## Sc6InSn [P4/mmm]
DFT (PBEsol) results
majority-spin plasma energy: 1.9 eV
majority-spin density of states at the Fermi level: 0.70 per eV per atom
λ_ep for majority-spin carriers: 0.49
spin-resolved λ_tr for the majority channel: 0.54
plasma frequency of the minority-spin carriers: 2.2 eV
minority-spin density of states at the Fermi level: 0.40 per eV per atom